We ran r2SCAN on the (010) surface plane of orthorhombic AgSnCrSe3 (Cmcm, orthorhombic) (14.4 Å slab) and found that its DOS within ~0.2 eV of E_F is 0.103 states/eV per atom, its spin polarization near the Fermi level is 82.79 % and its largest atomic spin magnetic moment is 3.072 μ_B.
When Zn2SnSe3S (Cm) is calculated with HSE06, the calculated VBM–CBM gap is 1.61 eV.